DFT results

[DFT-r2SCAN] Au2InGaTe4 [I-42m]: energy of formation = -0.28 eV per atom
[rev-vdW-DF2] VMo3SSe7 [#6]: energy of formation = -0.72 eV per atom
[DFT-PBEsol] Pt5NiSi6 [#12]: energy of formation = -0.54 eV per atom
[PET-OMat-S (machine-learned potential)] FePt3Pd8 [#10]: energy of formation = -0.08 eV per atom
[DFT-HSE06] InGaPSb [P3m1]: energy of formation = -0.28 eV per atom
[DFT (LDA)] Ir4Co5Ni [#187] (remark: doubtful: it includes the strain energy of another functional's geometry): energy of formation = 0.11 eV per atom
[DFT-HSE06] BaAg2SiS3Se [Cmc21]: energy of formation = -1.01 eV per atom
[MACE-MPA-0 (machine-learned potential)] YPtSiGe [#38]: energy of formation = -0.86 eV per atom
[DFT-HSE06] Ga5NPAs3 [#1], P1 configuration, 40% heteroatomic pairs: energy of formation = -0.36 eV per atom
[DFT-PBEsol] Ni4SnSi3 [#35]: energy of formation = -0.32 eV per atom
[DFT-PBEsol] Ba2MoWO8 [I-4]: energy of formation = -2.67 eV per atom
[DFT-HSE06] YPd2Zn [#194] (remark: doubtful: it includes the strain energy of another functional's geometry): energy of formation = -0.95 eV per atom
[SOGGA] K2NaUF6 [Fm-3m] (remark: doubtful: it includes the strain energy of another functional's geometry): energy of formation = -2.82 eV per atom
[RPA@PBEsol] VCu3 [#221] (remark: doubtful: it includes the strain energy of another functional's geometry): energy of formation = 0.24 eV per atom
[vdW-DF3-opt1] TaSi5CGe5 [P3m1] (remark: doubtful: it includes the strain energy of another functional's geometry): energy of formation = 0.38 eV per atom
[WC] Cd5Mg3S7Te [Cm] (remark: doubtful: it includes the strain energy of another functional's geometry): energy of formation = -0.87 eV per atom
[rev-vdW-DF2] Ge2ZnO2Cl2 [#12]: energy of formation = -1.27 eV per atom
[DFT-PBEsol] Ce2Pt4ZnSn3 [P-4m2]: energy of formation = -0.74 eV per atom
[PET-OMAD-S (machine-learned potential)] Ti2SSe3, ultrathin sheet: energy of formation = -1.18 eV per atom
[DFT (LDA)] La2Ni3MnGe4 [#115] (remark: doubtful: it includes the strain energy of another functional's geometry): energy of formation = -0.62 eV per atom
[DFT-r2SCAN] HfZrSiP [#187]: energy of formation = -1.06 eV per atom
[SCAN] NiGe [C2/m] (remark: doubtful: it includes the strain energy of another functional's geometry): energy of formation = -0.22 eV per atom
[DFT-PBEsol] MgCrIn4Se8 [#160]: energy of formation = -0.57 eV per atom
[vdW-DF-C09] Sn3AsO4F3 [#146] (remark: doubtful: it includes the strain energy of another functional's geometry): energy of formation = -1.71 eV per atom
[DFT-r2SCAN] chalcopyrite copper aluminum sulfide: energy of formation = -0.99 eV per atom
[PET-OMAD-S (machine-learned potential)] SnPtS2Te2 [#44]: energy of formation = -0.29 eV per atom
[r2SCAN+rVV10] MoZrSeTe3 [P3m1] (remark: doubtful: it includes the strain energy of another functional's geometry): energy of formation = -0.70 eV per atom
[DFT-HSE06] Hf4InGaN2 [#187] (remark: doubtful: it includes the strain energy of another functional's geometry): energy of formation = -1.19 eV per atom
[SevenNet-l3i5 (machine-learned potential)] BiNbSe4 [#52]: energy of formation = -0.41 eV per atom
[DFT-PBEsol] MoTa3Co7Cu [P3m1]: energy of formation = -0.15 eV per atom
[DFT-HSE06] Ru6Cd5P [#71] (remark: doubtful: it includes the strain energy of another functional's geometry): energy of formation = 0.16 eV per atom
[RPA@r2SCAN] tungsten mononitride [#186]: energy of formation = 0.01 eV per atom [experiment: WN (phase not stated): formation enthalpy = -24 kJ/mol]